First-principles data

formula	space group	functional	minimum optical phonon frequency ω_min at the Γ point (imaginary modes negative) [1/cm]
W2Nb	C2/m	DFT-HSE06	158.7